Simulation summary

[r2SCAN+U] MnTiTeO6 [P-31c]: effective hole mass parallel to the ab plane = 4.6 m_0, m_h* (∥ c) = 7.8 m_0
[r2SCAN+U+rVV10] Mn5VCl12 (manganese vanadium chloride) [C2/m]: hole effective mass along a = 21 m_0, hole effective mass along the b axis = 21 m_0
[r²SCAN] KBaOsO4 (potassium barium osmium oxide) [I4mm]: effective hole mass parallel to the ab plane = 3.0 m_0, m_h* (∥ c) = 13 m_0
[r2SCAN+rVV10] ordered Hg0.5Zn0.5Se [P-4m2]: effective hole mass parallel to the ab plane = 0.50 m_0, m_h* (∥ c) = 0.63 m_0
[r2SCAN+rVV10] CsRb4P4 (cesium rubidium phosphide) [C2/m]: effective mass of holes at 2° to the c-axis = 1.0 m_0, hole effective mass along the b axis = 1.9 m_0, hole mass 2° off the bc-plane normal = 3.2 m_0
[r2SCAN+rVV10] Rb2Y2ZrS6 (rubidium yttrium zirconium sulfide) [C2/m]: hole effective mass along the b axis = 0.58 m_0, hole effective mass along a = 0.61 m_0, out-of-plane hole effective mass (⊥ ab) = 21 m_0
[r²SCAN] Ac3O4I [P4/mmm]: effective hole mass parallel to the ab plane = 1.4 m_0
[r²SCAN] Pb6B10O21 [P-1]: hole mass 11° off the bc-plane normal = 0.69 m_0, hole mass m_h at 4° off the b-axis = 2.5 m_0, hole effective mass at 4 degrees from the direction perpendicular to the ab plane = 14 m_0
[r2SCAN+rVV10] K2Ag2PuSe4 [C2/m]: hole effective mass along the b axis = 0.44 m_0, hole effective mass along a = 5.7 m_0
[r2SCAN+U] Ag2UBr6 (silver uranium bromide) [R-3]: effective hole mass parallel to the ab plane = 2.8 m_0, m_h* (∥ c) = 8.6 m_0
[r2SCAN+U] Rb2KCo2F7 (rubidium potassium cobalt fluoride) [Imm2]: m_h* (∥ c) = 17 m_0, hole effective mass along a = 18 m_0
[r²SCAN] Ra3HgGe2O8 [P-3m1]: effective hole mass parallel to the ab plane = 2.1 m_0, m_h* (∥ c) = 2.5 m_0
[r2SCAN+rVV10] C14H28N2O12Zn [P-1]: effective mass of holes in the [1−1−1] direction = 2.1 m_0, effective hole mass 20° away from the [01−1] direction = 20 m_0
[r2SCAN+rVV10] C22H24O8 [P-1]: effective mass of holes at 3° to the c-axis = 2.6 m_0, hole eff. mass (14° from a) = 23 m_0
[r²SCAN] NaLaTi2O6 [Pmn21]: hole effective mass along a = 3.2 m_0, m_h* (∥ c) = 3.3 m_0, hole effective mass along the b axis = 4.4 m_0
[r2SCAN+rVV10] NH3BH3 [Pmn21]: hole effective mass along the b axis = 1.3 m_0, hole effective mass along a = 2.7 m_0, m_h* (∥ c) = 3.5 m_0
[r²SCAN] baddeleyite-type NbON [P21/c]: hole mass 37° off the bc-plane normal = 0.86 m_0, effective mass of holes at 37° to the c-axis = 1.4 m_0, hole effective mass along the b axis = 5.6 m_0
[r2SCAN+rVV10] Cs3Na2SnP3 (cesium sodium tin phosphide) [Cmce]: hole effective mass along a = 1.2 m_0, hole effective mass along the b axis = 7.0 m_0, m_h* (∥ c) = 15 m_0
[r²SCAN] CuAlF6 [R-3]: effective hole mass parallel to the ab plane = 7.8 m_0, m_h* (∥ c) = 7.5 m_0
[r²SCAN] diaspore (AlO(OH)) [Pnma]: hole effective mass along a = 1.8 m_0, m_h* (∥ c) = 2.9 m_0, hole effective mass along the b axis = 5.2 m_0
[r2SCAN+rVV10] C6H14Cl2N2O2Zn [P-1]: hole effective mass at 20 degrees from the direction perpendicular to the ab plane = 9.1 m_0, effective hole mass 20° away from the [1−10] direction = 33 m_0
[r2SCAN+rVV10] S2I2O11 [Pna21]: hole effective mass along the b axis = 6.7 m_0, hole effective mass along a = 10 m_0, m_h* (∥ c) = 22 m_0
[r2SCAN+rVV10] GaSiAsS [P3m1]: effective hole mass parallel to the ab plane = 1.9 m_0, m_h* (∥ c) = 0.17 m_0
[r²SCAN] Ba2CdB6O12 [R-3]: effective hole mass parallel to the ab plane = 2.5 m_0, m_h* (∥ c) = 8.1 m_0
[r2SCAN+rVV10] KIn5Br6 (potassium indium bromide) [C2/m]: effective mass of holes in the [10−1] direction = 0.37 m_0, effective mass of holes in the [101] direction = 0.54 m_0, hole effective mass along the b axis = 0.95 m_0
[r2SCAN+U] Sr3LaCr2O8 (strontium lanthanum chromium oxide) [Amm2]: hole effective mass along the b axis = 1.8 m_0, hole effective mass along a = 1.8 m_0
[r2SCAN+rVV10] CsAlBr4 [Pnma]: hole effective mass along the b axis = 1.4 m_0, m_h* (∥ c) = 13 m_0, hole effective mass along a = 37 m_0
[r2SCAN+rVV10] PbHS [P21/c]: hole effective mass along the b axis = 0.20 m_0, m_h* (∥ c) = 0.23 m_0, m_h* (⊥ bc plane) = 19 m_0
[r2SCAN+rVV10] CrAmO6 (chromium americium oxide) [C2]: hole effective mass along a = 3.8 m_0, hole effective mass along the b axis = 7.0 m_0, out-of-plane hole effective mass (⊥ ab) = 17 m_0
[r2SCAN+U] V4O5F7 [P1]: effective hole mass 9° away from the [11−1] direction = 18 m_0, effective hole mass 20° away from the [011] direction = 39 m_0
[r²SCAN] Li2Tl2ThS4 (lithium thallium thorium sulfide) [C2/m]: hole effective mass at 17 degrees from the direction perpendicular to the ab plane = 0.35 m_0, hole effective mass along the b axis = 0.71 m_0, hole eff. mass (17° from a) = 0.97 m_0
[r2SCAN+rVV10] Cs3Rb4NaBr8 [R-3m]: effective hole mass parallel to the ab plane = 3.7 m_0, m_h* (∥ c) = 3.8 m_0